Computed values

Crystal	Space group	Method	Remark	Result
MoTe<sub>2</sub> (molybdenum telluride)	P2<sub>1</sub>/m	DFT-PBE	-	mean density of states in a window of roughly ±0.4 eV centred on E<sub>F</sub> 0.366 states/eV per atom
AlH3	R-3c	DFT-PBEsol	without LO-TO splitting	highest optical phonon frequency at Γ 1937 cm^-1